First-principles data

## monoclinic UCuLi₃O₅ in Cm
DFT (r2SCAN) results
formation energy per atom: -2.38 eV per atom

## monoclinic NbTaS₂Cl₂ in Pm
vdW-DF-cx results
formation energy per atom: -1.23 eV per atom

## SrCO3 in R3m
r2SCAN+rVV10 results
formation energy per atom: -2.48 eV per atom
experimental value: SrCO3 (Pnma): formation enthalpy -1220.1 kJ/mol (298 K)

## Mg2PdIn in F-43m
DFT-LDA results
formation energy per atom: -0.40 eV per atom

## RbBiS2 in P21/c
r2SCAN+rVV10 results
formation energy per atom: -0.89 eV per atom

## orthorhombic ZnScRbPo₃ in Cmcm
r2SCAN+rVV10 results
formation energy per atom: -0.92 eV per atom

## monoclinic Cr₂HgMgO₈ in C2/m
r2SCAN+rVV10 results
formation energy per atom: -1.83 eV per atom

## CuPt-type GaInAs₂
DFT (r2SCAN) results
formation energy per atom: -0.39 eV per atom

## hexagonal SnPa₅Sb₃ in P6₃/mcm
r2SCAN+rVV10 results
formation energy per atom: -0.53 eV per atom

## Th3Bi2Te in P4/mmm
r2SCAN+rVV10 results
formation energy per atom: -0.89 eV per atom

## monoclinic HfBr₂Cl₂ in P2/c
r2SCAN+rVV10 results
formation energy per atom: -1.87 eV per atom

## hexagonal Pt₃Pd₃Ti₂ in P6₃/mmc
DFT (r2SCAN) results
formation energy per atom: -0.81 eV per atom

## tetragonal InPbI₅ in P4/n
r2SCAN+rVV10 results
formation energy per atom: -0.62 eV per atom

## elpasolite Cs2KAlF6 in Fm-3m
r2SCAN+rVV10 results
formation energy per atom: -3.52 eV per atom

## Ti2NiRuBe4 in P4/mmm
DFT (PBE) results
formation energy per atom: -0.31 eV per atom

## tetragonal CdLiPSe₄ in I4̄
DFT (r2SCAN) results
formation energy per atom: -0.60 eV per atom

## hexagonal Zr₃C in P6₃/mmc
DFT (PBEsol) results
formation energy per atom: -0.47 eV per atom

## monoclinic lead bromoiodide in P2₁/m
rev-vdW-DF2 results
formation energy per atom: -0.76 eV per atom

## monoclinic GaSrLiN₂ in P2/m
r2SCAN+rVV10 results
formation energy per atom: -0.76 eV per atom

## MgBe2Cl6 in C2
r2SCAN+rVV10 results
formation energy per atom: -1.84 eV per atom

## trigonal Al₆Li₅H₂F₂ in P3̄m1
r2SCAN+rVV10 results
formation energy per atom: -0.97 eV per atom

## tetragonal Pd₂SrKH₄ in P4/mmm
DFT (r2SCAN) results
formation energy per atom: -0.45 eV per atom

## cubic Hg₃S₂F₂ in I2₁3
r2SCAN+rVV10 results
formation energy per atom: -0.92 eV per atom

## chalcopyrite ZnSiP2 in I-42d
DFT (r2SCAN) results
formation energy per atom: -0.40 eV per atom
experimental value: formation enthalpy -123.9 kJ/mol